DFT results

At the HSE level, Nb8Ni3Ru in C2/m shows an average volume per atom of 15.6 Å³/atom.
According to r²SCAN, Ca4TiSiO8 in Cmmm has an average volume per atom of 11.5 Å³/atom.
According to GGA-PBEsol, Mg2CdZn3O6 in P3m1 (+0.8% biaxial strain in the (10-10) plane) has an average volume per atom of 10.2 Å³/atom.
At the vdW-DF-cx level, Ba3Pd3Zn3GaSi2 in Cm shows an average volume per atom of 23.4 Å³/atom.